DFT results

Zn2Cu6Ge in P-1 | DFT-r2SCAN | net magnetization: 0.00 μ_B/atom
LiZn3Se4 in I-42m | r2SCAN+rVV10 | calculated density: 4.82 g cm⁻³ | decomposition energy (negative if stable): 112 meV/atom | E_coh per atom: 2.96 eV per atom | DOS at the Fermi level: 0.45 per eV per atom
AuInTe2 in I-42d, (101) surface | DFT-r2SCAN | specific surface energy: 0.20 J/m^2
In8MgLa2(001) surface in P4/mmm | DFT-r2SCAN | specific surface energy: 0.79 J/m^2
Th2N2Te in I4/mmm | DFT-r2SCAN | r²SCAN fraction of the positive part of CTE(300 K) compensated by modes with γ_i < 0: 0.00 % | direction-averaged CLTE at 300 K (full QHA with r2SCAN): 10.6 ppm/K
CaCd3O4 in Cmmm | a fit to the RPA's screening (on r2SCAN's bands) | screening parameter μ: 1.43 Å⁻¹
Ga2FeO4 in Imma | DFT-r2SCAN | net magnetization: 0.00 μ_B/atom
Zn5SeS4 in I-4m2 | an optimally tuned hybrid (PBE-based) | tuned amount of Fock exchange in the short range: 32.7 % | Wannier spread Ω of the orbital used for tuning: 2.04 Å²